Calculated properties

Mo2Ir3Rh3 (P-6m2), N_i^{0}, 24-atom host supercell | rev-vdW-DF2 | DOS within ~0.4 eV of EF 0.768 states/eV per atom
PdAu3In2 (C2/m) | MS-B86bl | DOS within ~0.4 eV of EF 0.312 states/eV per atom